Calculated properties

Formula & Space group & Functional & Remark & min. phonon freq. (imag. as negative) [cm-1] \\
\hline
La5Cu5O13 & P4/m & r²SCAN & has imaginary modes & -85 \\